First-principles data

Within r2SCAN with semicore states, an In atom (bonded to 5 O at 2.07 to 2.22 Å) in amorphous InGaZnO4 of low density (4.75 g/cm³) (defect-free, quenched sample 4) (remark: such values missed their lab check, which had only other elements; a learned potential made the glass) is found to have a quadrupole coupling constant C_Q of ¹¹⁵In of 239 MHz.